r2SCAN meta-GGA predicts that Zr$_3$Ti$_3$Ge$_2$As in P$\bar{6}$2m (+2% biaxial strain in the (0001) plane, other dimensions held) (remark: without LO-TO splitting) has a top zone-centre optical mode of 294 cm^-1.

r2SCAN meta-GGA gives TaWIr$_6$ in P$\bar{6}$m2 a formation energy per atom of -0.56 eV atom⁻¹.